Calculated properties

At the GGA-PBE level, the neutral point defect O_i in ilmenite-type MnNiO3 (No. 148) (40-atom cell, from the pure elements) shows an energy of formation of 2.96 eV. According to PW91, In2 P1 Sb1 (No. 160) has a B_0 of 45 GPa.